{"compound": "La2PtSi2", "space_group": "C2/m, No. 12", "method": "r2SCAN", "bulk modulus [GPa]": 77}